r2SCAN run on Ba2ScHO3 (I4mm, No. 107) finished: magnetic moment = 0.00 μB/atom
r2SCAN+rVV10 run on Cs2HAsO4·2H2O (P21/c, No. 14) finished: magnetic moment = 0.00 μB/atom